DFT results

When interstitial H in zinc-blende GaAs [F-43m] (charge -1, atom: Ga with 1 H at 1.66 Å and 4 As at 2.44 to 2.91 Å, 1.7 Å from the defect) is calculated with r2SCAN ΔSCF (remark: such values missed their lab check, which had only other elements; one k-point can split like atoms by about 0.3 eV), the Ga 2p core-level binding energy shift from the defect-free crystal is -0.74 eV, the initial-state contribution to the Ga 2p core-level shift relative to the perfect crystal is -0.73 eV and the core-hole screening component of the gallium 2p XPS chemical shift vs. the defect-free crystal is -0.01 eV. We ran r2SCAN ΔSCF on a Ga atom (neighbours O at 1.84, 1.86, 1.86 and 1.87 Å; nearest metal In at 3.01 Å; 2.39 Å from the defect) at interstitial H (charge +1; as a hydroxyl; nearest metals Ga at 2.4 Å, Ga at 2.5 Å, In at 2.7 Å, Ga at 2.8 Å and In at 3.5 Å) in amorphous InGaZnO4 of low density (5.53 g/cm³) (remark: not checked against measurements; a learned potential made the glass; without the cell's charged background, about 0.2 eV higher per unit of positive charge) and found that its Ga 2p chemical shift in binding energy, referenced to the average of all Ga sites in the defect-free film is 0.39 eV. When hafnium replacing gallium (Hf_Ga) in beta-Ga2O3 [No. 12] (charge +1, on the Ga site with 6 O at 1.94 to 2.07 Å, atom: Ga with 6 O at 1.92 to 2.13 Å, 3.1 Å from the defect) is calculated with PBEsol ΔSCF on r2SCAN geometries (remark: such values missed their lab check, which had only other elements), the Ga 2p BE shift referenced to the same crystallographic site in the pristine host is 0.46 eV and the Ga 2p core-level binding energy shift relative to the average over Ga sites in the perfect crystal is 0.39 eV. When a Ga atom (with a share of the trapped electrons; neighbours O at 1.88, 1.92 and 2.06 Å; nearest metal Ga at 2.61 Å; 1.63 Å from the defect) at an O vacancy (charge 0; the missing O was bonded to 3 Ga; nearest metals Ga at 1.6 Å, Ga at 1.8 Å, Ga at 2.4 Å, Zn at 2.7 Å and Ga at 3.5 Å) in amorphous In-Ga-Zn oxide (In:Ga:Zn = 1:2:1) is calculated with HSE06 ΔSCF on r2SCAN geometries (remark: not checked against measurements; a learned potential made the glass), the Ga 2p chemical shift in binding energy, referenced to the average of all Ga sites in the defect-free film is -0.05 eV. We ran HSE06 ΔSCF on r2SCAN geometries on a vacancy of N in wurtzite GaN [P63mc] (charge +1, atom: Ga with 3 N at 1.93 to 1.94 Å, 1.9 Å from the defect) (remark: such values missed their lab check, which had only other elements) and found that its Ga 2p core-level binding energy shift from the defect-free crystal is 0.69 eV.